Simulation summary

## Rb2CuVSe4 (space group Fddd, #70)
r2SCAN+rVV10 results
E_form: -1.1 eV per atom

## Be11PtSe12 (space group Pmna, #53)
r2SCANh results
E_form: -0.7 eV per atom

## Ba4Nb3F20 (space group Cc, #9)
r2SCAN results
E_form: -3.7 eV per atom

## MnTa3S6 (space group P6322)
r2SCAN results
E_form: -1.3 eV per atom

## Ni8PdPt3Ir4O32 (space group Pmm2, #25)
r2SCAN results
E_form: -0.8 eV per atom

## zircon-type ScVO4 (space group I41/amd)
r2SCAN+U results
E_form: -3.1 eV per atom

## Ti5Tc4Co2 (space group Cmcm, #63)
r2SCAN results
E_form: -0.5 eV per atom

## Mg3HgS2Cl4 (space group C2/m, #12)
r2SCAN results
E_form: -1.7 eV per atom

## ScZr11N16 (space group Pm, #6)
r2SCAN results
E_form: -1.7 eV per atom

## Zr3WN6 (space group Ia-3)
r2SCAN results
E_form: -1.4 eV per atom

## Ag8MnGa6GeO8S8 (space group P1, #1)
r2SCANh results
E_form: -1.0 eV per atom

## Ag2In2Te3Se (space group C2, #5)
r2SCAN+rVV10 results
E_form: -0.4 eV per atom

## Ta6W5SnSb (space group P4mm)
PBEsol results
E_form: -0.1 eV per atom

## Ba12MoSn4P10Cl (space group P1, #1)
r2SCAN+rVV10 results
E_form: -1.0 eV per atom

## MoCd7As16 (space group I222, #23)
r2SCAN results
E_form: 0.0 eV per atom

## YBiAl2O6 (space group Pmc21, #26)
r2SCAN results
E_form: -2.9 eV per atom

## Hf4AlSb2N2 (space group P63/mmc, #194), no spin
r2SCAN+rVV10 results
E_form: -1.1 eV per atom

## BaMg2Sb2 (space group P-3m1)
r2SCAN+rVV10 results
E_form: -1.0 eV per atom

## Ca2Ir3Ga (space group R-3m, #166)
r2SCAN results
E_form: -0.6 eV per atom

## ceria (cerium(IV) oxide) (space group Fm-3m, #225)
r2SCAN results
E_form: -3.7 eV per atom
experiment: formation enthalpy -3.765 eV/atom (CaF2 type, 298 K)

## LiAgZnSnTe4 (space group I-4)
r2SCAN+rVV10 results
E_form: -0.4 eV per atom

## RaY2Se4 (space group Pnma, #62)
r2SCAN results
E_form: -2.3 eV per atom

## Ti5Re3Pt (space group P3m1)
LDA results
E_form: -0.6 eV per atom

## Pb3Y4F18 (space group I-43m)
r2SCAN results
E_form: -3.7 eV per atom